Simulation summary

formula & symmetry & system & method & V/N [Å³/atom] \\
\hline
ordered In$_{0.5}$Ga$_{0.5}$S & P$\bar{6}$m2 & pressure: 0.5 GPa & PBEsol+D3 & 22.7 \\
HfTiV$_2$O$_8$ & C222 & - & DFT (PBEsol) & 11.6 \\
Pb$_2$SnTiO$_6$ & P2$_1$/c & biaxially strained by -1.5% in the (001) plane & PET-OMAD-S (machine-learned potential) & 12.5 \\
GeGa$_2$Te$_4$ & R$\bar{3}$m & -1.5% [0001] uniaxial strain & rev-vdW-DF2 & 26.8 \\